First-principles data

| Formula | System | Functional | Remark | ¹⁷O C_Q [MHz] | Quadrupolar asymmetry parameter ηQ |
|---|---|---|---|---|---|
| low-density a-InGaZnO4 model with ρ = 5.24 g·cm⁻³ | O atom (bonded to 3 Ga; to 3 Ga and 1 Zn without the defect; 3.61 Å from the defect) at an O vacancy (charge +2; the missing O was bonded to 2 In and 2 Zn; nearest metals In at 2.4 Å, Zn at 2.4 Å, Zn at 2.5 Å, In at 2.7 Å and Ga at 3.4 Å) | DFT-r2SCAN | such values missed their lab check; a learned potential made the glass | -3.56 | 0.69 |